Calculated properties

Q: What does r2SCAN meta-GGA give for Au at a substitutional site (Au_Ag) in silver (substituted fraction x = 1/27)?
A: The ΔE_sub is -0.25 eV.

Task: estimate the optB88-vdW result for NbSnS4 (P2/m).
Answer: density of states within about 0.4 eV of the Fermi energy 0.361 states/eV per atom

Task: estimate the DFT (PBE) result for MoOS (#65).
Answer: length of lattice vector a 6.902 Å, b 8.469 Å, unit cell dimension c 2.969 Å, volumetric mass density 5.513 g/cm^3, average nearest-neighbor distance 2.136 Å and minimum interatomic distance 2.008 Å

Task: estimate the DFT-LDA result for a sheet of ScVAs2Br2 (Pm) (1 layer) (remark: doubtful).
Answer: E_vac − E_VBM 5.75 eV

Task: estimate the DFT (PBEsol) result for the (11-20) surface of Si2CGe (P63mc) (8.6 Å film).
Answer: average nearest-neighbor distance 2.008 Å, slab thickness d between the centres of the outermost atoms 8.453 Å and minimum interatomic distance 1.814 Å

Task: estimate the DFT (PBE) result for gold.
Answer: bulk modulus 139 GPa
Experimentally, it has a bulk modulus of 171 GPa (isothermal).

Task: estimate the DFT (PBEsol) result for a sheet of B8C4TeSe3 (remark: doubtful: the cell and its end members may not have kept one structure).
Answer: mixing energy relative to isostructural B₂CTe and B₂CSe sheets -5.964 meV per atom

Task: estimate the PBE0@PBE result for the (11-20) rhombohedral cesium germanium bromide surface (#160) (8.0 Å thick layer).
Answer: calculated E_gap 4.12 eV

Q: What does DFT (PBE) give for ordered PtSi₀.₂₅Ge₀.₇₅ (#6) (remark: doubtful: it includes the strain energy of another functional's geometry)?
A: The formation energy referenced to the Pnma phases of PtSi and PtGe is 4.451 meV per atom.

Task: estimate the DFT (PBEsol) result for the (010) ZrTaN₂ surface (#12) (7.6 Å thick layer).
Answer: density of states within about 0.2 eV of the Fermi energy 0.556 states/eV per atom

Task: estimate the DFT (PBEsol) result for the (11-20) ordered Cd₀.₅Hg₀.₅Te surface (#160) (9.4 Å thick layer).
Answer: E_vac − E_VBM 5.15 eV

Task: estimate the DFT (PBEsol) result for a Fe dopant on a Zr site (Fe_Zr) in cubic perovskite barium zirconate (substituted fraction x = 1/8).
Answer: net μ_spin per cell 4 μB and largest atomic spin magnetic moment 3.132 μB